First-principles data

Pca2₁ Hf0.5Zr0.5O2 with 6.25% Sr on cation sites, compensated by vacancies on 3.12% of O sites (unstressed, one Hf15Zr15Sr2O62 SQS, uniform polarization inversion, SA-type oxygen displacement across the cation planes, Pbcm structure on the path) was studied in r2SCAN+rVV10 (remark: not checked against measurements), where its energy barrier to polarisation reversal, ΔEb equals 130.5 meV per formula unit, its energy difference between the reversed and initial states at fixed dopant positions equals 0.6 meV per formula unit and its Ps along c (ΔP/2) equals 62.4 μC/cm².

Within HSE06//r2SCAN+rVV10, initially bare MgO(100), after replacing 11.4 O per nm² by 2 F each (in-plane supercell area: 1.41 nm2) (remark: a rebuilt layer, which a real surface needn't reach; the slab may be too thin) is found to have a vacuum level shift relative to the unmodified surface, referenced to the electrostatic potential deep in the slab of 1.17 eV.

A free-standing 0.37 nm thick (101) film of Mo2N (I41/amd) (6 atomic layers, both faces Mo-terminated and cut 0.94 Å above the next Mo/N layer) was studied in RPBE on rescaled r2SCAN geometries, where its maximum atomic magnetic moment equals 0.32 μ_B, its minimum local magnetic moment (negative if antiparallel to the largest) equals 0.00 μ_B and its signed sum of atomic magnetic moments in the 6-atom cell equals 0.90 μ_B.

Within r2SCAN + Boltzmann transport with a constant relaxation time, WC-type NbN (crystal structure from r2SCAN) (remark: this method missed its lab check on Hall coefficients for a constant mean free path) is found to have a 295 K ordinary Hall coeff. (low field, B along a, − for electrons, + for holes) of 115 ×10⁻¹⁰ m³/C, an ordinary weak-field Hall coefficient at 295 K with the field along the c axis (negative for electron-like carriers) of 73.6 ×10⁻¹⁰ m³/C and a directional mean of the ordinary Hall coefficient for ωcτ ≪ 1 at 295 K (RH < 0 for electrons) of 101 ×10⁻¹⁰ m³/C.

An O atom (bonded to 3 In at 2.03 to 2.09 Å) in a-In2O3 (sample 3, generated by quenching, no defect introduced) was studied in r2SCAN meta-GGA (remark: such values missed their lab check; a learned potential made the glass), where its ¹⁷O QCC (C_Q) equals 5.88 MHz and its quadrupole asymmetry parameter η equals 0.45.

Within scalar-relativistic LDA, an isolated Ag⁰–La⁰ atom pair (lowest-energy state found, zero impact parameter, as a function of c.m. collision energy) (remark: not checked against measurements) is found to have a closest-approach distance at 1000 eV of 0.724 Å and a closest-approach distance at 3000 eV of 0.526 Å.

Within r2SCAN+rVV10, a single Ag adatom on α-cristobalite SiO2(101) with 4.9 single silanols per nm² (prior to any reaction with the substrate) (remark: this method missed its lab check) is found to have an adsorption energy relative to the isolated gas-phase atom (positive = exothermic) of 0.41 eV.

Within HSE06 + Boltzmann transport with a constant relaxation time, NaAg2 (Fd-3m, No. 227) (crystal structure from r2SCAN) (remark: the same calculation in r2SCAN missed its lab check on Hall coefficients for a constant mean free path) is found to have a low-field ordinary Hall constant at 295 K (positive if hole-like) of -1.43 ×10⁻¹⁰ m³/C.

a TiN(001)/a-Ta2O5/TiN(001) sandwich structure (interface no. 2) was studied in GGA-PBEsol (remark: one small model of the interface; the same calculation in HSE06 failed its lab check on electron barriers), where its hole injection barrier from the electrode Fermi level into the oxide valence band equals 2.69 eV.

wurtzite AlN co-doped with Ca (8.33% of cation sites) and Zr (8.33% of cation sites) (fully relaxed, single Al40Ca4Zr4N48 SQS) was studied in r2SCAN+rVV10, where its volume per cation site equals 22.47 Å³, its c/a ratio equals 1.574 and its mean wurtzite u value equals 0.3866.

aqueous [Cu(C5H7NO4)(H2O)]⁻ (distorted T-shaped, singlet, ligand bound by 1 amine N and 1 carboxyl O; ligand, in any protonation state: L-glutamate) was studied in ωB97M-V/SMD//B3LYP-D4 with no outer waters, where its Cu–N(amino) WBI equals 0.23, its Cu-O(carboxyl) bond order (Wiberg) equals 0.07 and its Wiberg index of the copper–water bond equals 0.18.

Within optB88-vdW//rev-vdW-DF2, CH2* + O* -> CH* + OH* on Ir (111) (remark: the same calculation in rev-vdW-DF2 missed its lab check) is found to have an E_act vs. separately adsorbed reactants of 1.36 eV.

Si3H8* dissociation to SiH3SiH2* + SiH3* on CoSi2(111)-Si was studied in harmonic transition-state theory on rev-vdW-DF2 (remark: this method missed its lab check on barriers; a bond is so stretched that an adsorbate may be little more than its pieces), where its common logarithm of the rate constant of the back reaction in s⁻¹ per site, at 300 °C and unit coverages equals -9.2.

Within ωB97M-V//ωB97X-D3(BJ), the gas-phase dissociative electron attachment e⁻ + Zr(OMe)3(SMe) → Zr(OMe)3 + SMe⁻ (remark: not checked against measurements) is found to have a minimum energy thermochemically required for the reaction at 0 K of 1.83 eV.

An O atom (bonded to 2 Ga and 1 Zn; 3.73 Å from the defect) at an O vacancy holding one H (charge +1; as H on metal; the missing O was bonded to 2 Ga and 2 Zn; nearest metals Ga at 1.9 Å, Zn at 2.0 Å, Zn at 2.3 Å, Ga at 2.4 Å and Ga at 3.2 Å) in non-crystalline Ga-Zn oxide of metal composition Ga:Zn = 5:1 was studied in LAK on r2SCAN geometries (remark: such values missed their lab check; a learned potential made the glass), where its ¹⁷O QCC (C_Q) equals 5.44 MHz.

Within r2SCAN-D4//ωB97X-D3(BJ), gaseous Si(vinyl)Cl (name: chloro(vinyl)silicon) (remark: not checked against measurements) is found to have a vertical IP of 8.67 eV, an adiabatic IP of 8.24 eV, a VEA of 1.07 eV, an adiabatic electron affinity of 1.37 eV and a vertical detachment energy of the anion of 1.52 eV.

*WO2F2 → *WOF2 + *O on t-WSi2(112) (tetragonal phase, Si-terminated) was studied in harmonic transition-state theory on RPBE//rev-vdW-DF2, where its base-10 logarithm of the forward reaction rate constant in s⁻¹ at 200 °C equals -2.0, its base-10 logarithm of the forward reaction rate constant in s⁻¹ at 300 °C equals 0.6, its base-10 logarithm of the forward reaction rate constant in s⁻¹ at 400 °C equals 2.4 and its log10 of the reactive uptake coefficient per gas-surface collision at T = 300 °C equals -2.3.

A suspended (0001)-oriented film, 1.07 nm in thickness, of Ru (P6_3/mmc, No. 194) (5 atomic planes, ordered array of 7.9 H adatoms per nm² on the upper surface, at 300 K, current flow in the [11-20] direction) was studied in PBEsol on rescaled r2SCAN geometries (remark: not checked against measurements), where its ballistic conductance per unit width for a Fermi level shift of -0.2 eV equals 19.1 G₀/nm, its ballistic conductance per unit width for a Fermi level shift of -0.1 eV equals 20.9 G₀/nm, its ballistic conductance per unit width for a Fermi level shift of +0.1 eV equals 21.6 G₀/nm and its ballistic conductance per unit width for a Fermi level shift of +0.2 eV equals 21.9 G₀/nm.

the third transition state in the aqueous cleavage of the Si-O bond of Si(OSiH3)2F-OSiH3 (a cluster model of SiO2) by water (3 further explicit waters, in pure water, associative path; at this point: H transfer) was studied in ωB97M-V/SMD//B3LYP-D4, where its Wiberg index of the scissile Si–O bond to the leaving group equals 0.46, its IAO partial charge of the central Si equals 1.91 e and its charge of the departing O atom in the intrinsic atomic orbital basis equals -0.92 e.

Within RPBE//rev-vdW-DF2, CH3CH(CH2)NC(a) → CH3C(CH2)NC(a) + H(a) on the Ni(111) facet is found to have an energy barrier for the surface reaction from the adsorbed initial state of 0.82 eV.

An O atom (bonded to 4 Zn; 3.61 Å from the defect) at interstitial H (charge +1; as a hydroxyl; nearest metals Zn at 2.5 Å, Zn at 2.5 Å, Zn at 2.5 Å, Zn at 2.6 Å and Zn at 2.7 Å) in amorphous In-Zn oxide (In:Zn = 1:3) was studied in r2SCAN meta-GGA (remark: such values missed their lab check; a learned potential made the glass), where its ¹⁷O QCC (C_Q) equals 3.69 MHz and its quadrupole asymmetry parameter η equals 0.79.

the gas-phase dissociative electron attachment e⁻ + GaH2Br → GaHBr + H⁻ was studied in ωB97M-V//ωB97X-D3(BJ) (remark: not checked against measurements), where its minimum energy thermochemically required for the reaction at 0 K equals 2.51 eV.

Within r2SCAN-D4//ωB97X-D3(BJ), the gas-phase dissociative ionization e⁻ + PCl5 → PCl4 + Cl⁺ + 2 e⁻ (remark: not checked against measurements) is found to have a minimum energy thermochemically required for the reaction at 0 K of 15.24 eV.

a slab model of the orthorhombic Pca21 Hf0.5Zr0.5O2 (100) surface (free-standing, 6 cation layers) (polar axis c, Hf and Zr in alternate planes, 1×2 cell, bare, doped with 1 Ti for Hf per 51 Å² cell, dopants in the outermost cation layer at the face with the lower vacuum level before doping) was studied in one-shot HSE06 on r2SCAN+rVV10 orbitals and geometries (remark: the same calculation in r2SCAN+rVV10 missed its lab check; the doped film is only metastable with the dopants in the middle), where its segregation energy relative to the slab center (negative = favorable) equals -0.700 eV per Ti.

Within rev-vdW-DF2, CH3C(O)NCH2(a) → CH3C(O)NCH(a) + H(a) on the Rh(111) facet (remark: not checked against measurements) is found to have a reaction energy relative to isolated adsorbed species, without coadsorbate interactions of 0.09 eV.

gaseous LuBr2 (name: lutetium dibromide) was studied in binary-encounter-Bethe (BEB) theory on Hartree-Fock orbitals with an ωB97M-V threshold (remark: not checked against measurements; Hartree-Fock's electronic state may differ from DFT's), where its peak electron-impact total ionization cross section (TICS) equals 12.2 Å² and its electron energy E_max at peak ionization cross section equals 62 eV.

Within PBEsol ΔSCF on r2SCAN+rVV10 geometries, a B atom (bonded to 3 F, and to N of the surface) of intact adsorbed BF3 on a-Si3N4 with 4.3 NH2/nm² and 4.3 NH/nm² (adsorption density 0.86 nm⁻²) (remark: not checked against measurements; one small patch, and a learned potential made the glass; the surface is metastable, as it has a lower form) is found to have a ΔEB(B 1s) relative to B bound to 3 F in BF3(g) of -4.90 eV.

the gas-phase dissociative ionization e⁻ + GaMe2(CH2tBu) → GaMe(CH2tBu) + CH3⁺ + 2 e⁻ was studied in B2GP-PLYP-D3(BJ)//ωB97X-D3(BJ) (remark: not checked against measurements), where its minimum energy thermochemically required for the reaction at 0 K equals 12.92 eV.

Within r2SCAN meta-GGA, Zn on Hf's site near the interface of amorphous HfO2 on amorphous InGaZn4O7 (4.7 Å into the amorphous HfO2 from interface 1, at a site bonded to 7 O, Fermi level at the VBM of amorphous InGaZn4O7, against hcp Zn and hcp Hf) (remark: one site in one model; its depth differs with its charge; not checked against measurements) is found to have a formation energy of the defect with charge q = -2 of 10.22 eV.

Within r2SCAN+rVV10//rev-vdW-DF2, the Mo(110) surface reaction Mo(acac)3* + O* → Mo(CH3C(O)CC(CH3)O)(acac)2* + OH* (acac: acetylacetonate) (remark: this method puts whole depositions too far uphill) is found to have a reaction energy relative to isolated adsorbed species, without coadsorbate interactions of 0.98 eV.

Within binary-encounter-Bethe (BEB) theory on Hartree-Fock orbitals with an ωB97M-V threshold, gaseous GaCl3(AsH3) (name: (arsine)trichlorogallium) (remark: not checked against measurements) is found to have a peak electron-impact total ionization cross section (TICS) of 16.3 Å² and an electron energy E_max at peak ionization cross section of 70 eV.

Within RPBE, Ni-site Zn at the (110) twin boundary in NiSi (MnP structure type) (solute coverage of one atom per 0.68 nm²) (remark: not checked against measurements; the fracture surfaces are metastable) is found to have a solute-induced change in the work of separation per solute atom in the Rice-Wang model, lowest-energy site on either fracture surface (negative = embrittling) of -1.21 eV.